DFT results

Formula	Symmetry	Case	Theory	Remark	Result
C15 Laves phase TaV2	-	point defect Va_Ta^0, 24 atoms per supercell	r²SCAN	doubtful	density of states within about 0.4 eV of the Fermi energy 1.121 states/eV per atom
SnGe5	P3m1	neutral Ge vacancy (site 5 of 5), 24-atom cell	DFT-LDA	-	density of states within about 0.4 eV of the Fermi energy 0.229 states/eV per atom
C15 CaPt2	-	point defect Au_Pt, doped with 6.25% gold	r²SCAN	-	cell length a 7.678 angstrom; average nearest-neighbor distance at the 6-coordinate dopant site 2.741 angstrom; volume change per atom 0.696 %
trigonal RhPd2	P-3m1, #164	-	GGA-PBE	-	density of states within about 0.2 eV of the Fermi energy 2.007 states/eV per atom; mean Fermi velocity ⟨v_F⟩ 2.811 10⁵ m/s